Simulation summary

## Zn2SSe (space group P3m1), neutral Cu interstitial, under +1% of biaxial strain in the (0001) plane, 36-atom cell, from the pure elements
MS2 results
remark: doubtful: it includes the strain energy of another functional's geometry
formation energy E_f: 2.63 eV